rev-vdW-DF2 gives the band of the N-H stretch of weakly hydrogen-bonded NH bonded to two Si (one mode per cell) at the reacting site after the step Ru(dmbd)(CO)3 → Ru(dmbd)(CO)2* + CO (dmbd = 2,3-dimethylbutadiene) on (0001) face of beta-Si3N4 carrying 6.0 NH2 sites and 6.0 NH sites per nm² (1.5 nm² cell) (remark: such values missed their lab check in r2SCAN+rVV10; the product may have lower forms) a harmonic wavenumber of 3338 cm-1.
r²SCAN+rVV10 gives the band of the umbrella of CH3 bonded to Si (the higher in wavenumber of 2 such; 2 modes per cell) at the reacting site after the step O-H* + HfCl4 → O-HfCl3* + HCl on silylated α-cristobalite SiO2(101) (OSiMe3 coverage 2.4 nm⁻², OH coverage 2.4 nm⁻²) (1.6 nm² cell) (remark: such values missed their lab check in r2SCAN+rVV10; one of several forms of this termination; the product may have lower forms) a harmonic wavenumber (intensity-weighted mean) of 1268 cm-1 and a harmonic wavenumber with D in place of H of 1006 cm-1.
DFT (PBEsol) gives the band of the symmetric Ru-C stretch of CH bonded to two C and Ru (one mode per cell) at the reacting site after the step RuCp2 → Ru(C5H5)* + C5H5* on Ir(111) with a (2×2) O adlayer at quarter-monolayer coverage in fcc hollows (1.0 nm² cell) (remark: such values missed their lab check in r2SCAN+rVV10; the product may have lower forms) a harmonic wavenumber of 352 cm-1.
HSE06 at r²SCAN's lattice predicts that B on Si's site next to La on Hf's site in HfSiO4 [I41/amd] (charge -1, Cs symmetry, local vibrational mode: the 2nd highest of 2, mostly of atoms other than the defect's B, in a phonon gap) (remark: its lab check passed, but had no case like this; may lie within the host's longitudinal optical band) has a harmonic wavenumber of 718 cm-1.
rev-vdW-DF2 predicts that the band of the Ga-O stretch of O bonded to two Ga and two Zn (one mode per cell) at the reacting site before the step O-H* + O-ZnEt* → (O)2Zn* + C2H6 (earlier: ZnEt2 binds at O-H and loses Et as C2H6) on a-InGaZnO4 with 6.9 surface OH sites per nm² (1.2 nm² cell) (remark: such values missed their lab check in r2SCAN+rVV10; one small patch, and a learned potential made the glass; less sure, as it couples to atoms that were held) has a harmonic wavenumber of 491 cm-1.
r²SCAN+rVV10 gives a loss peak (mostly the Ge-H stretch of GeH bonded to three Ge) in the infrared difference spectrum (after less before, reacting groups only, field normal to the surface, 20 cm-1 line width) of the step S-H* + MoO2Cl2 → S-MoO2Cl* + HCl on SH/H-terminated Ge(100)-(2×1) (one of each per dimer, all SH on the same side of the dimer row) (1.3 nm² cell) (remark: the product may have lower forms) a harmonic wavenumber of 2056 cm-1.
rev-vdW-DF2 gives the band of the O-H stretch of OH bonded to two Al (one mode per cell) at the reacting site after the step O-SiMe3* + Al2Me6 → O-Al2Me5* + SiMe4 (earlier: SiMe3(NMe2) binds at O-H and loses NMe2 as HNMe2) on hydroxylated α-Al2O3(0001) surface with 15.3 bridging OH groups per nm² (1.4 nm² cell) (remark: such values missed their lab check in r2SCAN+rVV10; the product may have lower forms) a harmonic wavenumber of 3725 cm-1.
PBEsol at r²SCAN's lattice gives carbon replacing oxygen paired with nitrogen replacing oxygen in monoclinic ZrO2 [P2_1/c] (charge +3, at a 3-fold site of O, C1 symmetry, local vibrational mode: the only one, mainly a stretch of N-C) (remark: its lab check passed, but had no case like this) a harmonic wavenumber of 2013 cm-1.
r²SCAN+rVV10 predicts that the band of the rock of CH2 bonded to C and Ru (mixed with the bend of CH bonded to two C, Pt and Ru; twist of CH2 bonded to C and Ru; the higher in wavenumber of 2 such; one mode per cell) at the reacting site after the step Pt(MeCp)Me3 → C9H15Pt* + H* (Pt(MeCp)Me3 dissociates at a C-H bond of the ring's methyl) on clean Ru(0001) surface (1.0 nm² cell) (remark: such values missed their lab check in r2SCAN+rVV10; the product may have lower forms) has a harmonic wavenumber of 678 cm-1.
RPBE at r²SCAN's lattice gives an arsenic-site vacancy paired with hydrogen at an interstitial site in CuAu-type In0.5Ga0.5As (In and Ga in alternate (001) planes (the real alloy is mostly random), charge +2, C2v symmetry, local vibrational mode: the highest of 3, an asymmetric In-H-In stretch) (remark: the structure may be metastable in r2SCAN; rough, as the stretch pulls hard on its neighbours) a harmonic wavenumber (64-site cell, one k-point) of 968 cm-1.
DFT (PBEsol) predicts that the band of the Mo-F stretch of F bonded to Mo and W (one mode per cell) at the reacting site before the step WF4* → WF3* + F* (earlier: WF6 dissociates at its bond to F, then the fragment gives F to the face) on clean Mo(110) surface (1.1 nm² cell) (remark: such values missed their lab check in r2SCAN+rVV10) has a harmonic wavenumber of 347 cm-1.
PBEsol at r²SCAN's lattice gives Be on Ga's site next to a vacancy of N in wurtzite GaN [P63mc] (charge 0, C3v symmetry, local vibrational mode: the 2nd highest of 3, 2-fold degenerate, in a phonon gap) (remark: its lab check passed, but had no case like this) a harmonic wavenumber of 441 cm-1.
PBEsol at r²SCAN's lattice predicts that Mg on Si's site next to Si on C's site in 4H-SiC [P63mc] (4H polytype, charge +4, Cs symmetry, local vibrational mode: the 2nd highest of 2 found about its light atoms, mostly of atoms other than the defect's Si, in a phonon gap) (remark: its lab check passed, but had no case like this; further local modes may be missing) has a harmonic wavenumber of 636 cm-1.
r2SCAN meta-GGA predicts that B on Mg's site in MgO [Fm-3m] (charge +1, C3v symmetry, local vibrational mode: the 2nd highest of 3, mostly of atoms other than the defect's B) (remark: its lab check passed, but had no case like this) has a harmonic wavenumber of 857 cm-1 and a harmonic wavenumber (¹⁰B in place of ¹¹B at the defect's B) of 859 cm-1.
PBEsol at r²SCAN's lattice gives Cl on O's site next to interstitial H in Cu2O [Pn-3m] (charge -2, C1 symmetry, local vibrational mode: the 3rd highest of 3) (remark: the structure may be metastable in r2SCAN) a harmonic wavenumber of 958 cm-1.
r²SCAN+rVV10 predicts that the band of the skeletal bend at C bonded to two C and N (mixed with the skeletal bend at CH bonded to two C; skeletal bend at Hf bonded to N and six O; the 3rd highest in wavenumber of 3 such; one mode per cell) at the reacting site after the step OH* + aniline → NHPh* + H2O on hydroxylated monoclinic HfO2(-111), with 2.3 terminal OH and 2.3 bridging OH per nm² (1.3 nm² cell) (remark: such values missed their lab check in r2SCAN+rVV10; the product may have lower forms) has a harmonic wavenumber of 496 cm-1 and a harmonic wavenumber with D in place of H of 449 cm-1.
r²SCAN+rVV10 predicts that the band of the antisymmetric C-H stretch of CH3 bonded to Si (2 modes per cell) at the reacting site after the step SiH3CH3(g) → SiH2CH3* + H* (at the two atoms of one dimer (bare Si and bare Si)) on clean Si0.25Ge0.75(001)-(2×1) surface (2.5 nm² cell) (remark: the product may have lower forms) has a harmonic wavenumber (intensity-weighted mean) of 3099 cm-1, an anharmonic wavenumber (Morse estimate) of 2971 cm-1 and a harmonic wavenumber with D in place of H of 2293 cm-1.
RPBE at r²SCAN's lattice gives carbon replacing silicon paired with a silicon-site vacancy in zinc blende Si0.5Ge0.5 (an ordered alloy, charge -1, Cs symmetry, local vibrational mode: the highest of 3) (remark: the ground state's spin is unsure; the cell may be too small) a harmonic wavenumber (64-site cell, one k-point) of 523 cm-1.
rev-vdW-DF2 predicts that the band of the Ga-O stretch of O bonded to Ga and Mo (mixed with the skeletal bend at Mo bonded to Cl and three O; one mode per cell) at the reacting site after the step O-H* + MoO2Cl2 → O-MoO2Cl* + HCl on OH/H-terminated GaAs(110) (one OH on each surface Ga, one H on each surface As) (1.4 nm² cell) (remark: the product may have lower forms) has a harmonic wavenumber of 348 cm-1.
HSE06 at r²SCAN's lattice predicts that hydrogen at an interstitial site paired with hydrogen at an interstitial site in GaP (charge 0, D2d symmetry, local vibrational mode: the highest of 3, mainly a stretch of H-H) has a harmonic wavenumber (64-site cell, one k-point) of 4130 cm-1.
r2SCAN meta-GGA gives nitrogen replacing selenium paired with a selenium-site vacancy in ZnSe (charge +1, Cs symmetry, local vibrational mode: the 3rd highest of 4, mainly a stretch of Zn-N) (remark: the structure may be metastable in r2SCAN) a harmonic wavenumber of 504 cm-1, a harmonic wavenumber (64-site cell, one k-point) of 506 cm-1 and a harmonic wavenumber (¹⁵N in place of ¹⁴N at the defect's N) of 489 cm-1.
rev-vdW-DF2 gives the band of the bend of SiH bonded to Ge and two Si (2 modes per cell) at the reacting site after the step SiH2Cl2(g) → SiH2Cl* + Cl* (at two bonded surface atoms (bare Si and bare Ge)) on Si(110) with adsorbed H covering the rest of the surface (1.3 nm² cell) (remark: the product may have lower forms) a harmonic wavenumber (intensity-weighted mean) of 604 cm-1.
rev-vdW-DF2 gives the band of the Mo-N stretch of N bonded to Mo and three Ti (mixed with the symmetric Ti-N stretch of N bonded to Mo and three Ti; one mode per cell) at the reacting site after the step N-H* + MoO2Cl2 → N-MoO2Cl* + HCl on TiN(111) with a full layer of NH in place of the next N layer (0.9 nm² cell) (remark: such values missed their lab check in r2SCAN+rVV10; an idealized termination; the product may have lower forms) a harmonic wavenumber of 785 cm-1.
RPBE at r²SCAN's lattice predicts that nitrogen replacing oxygen in rhombohedral perovskite LaAlO3 (charge +3, C1 symmetry, local vibrational mode: the 3rd highest of 3 found about its light atoms) (remark: its lab check passed, but had no case like this; may lie within the host's longitudinal optical band) has a harmonic wavenumber of 758 cm-1.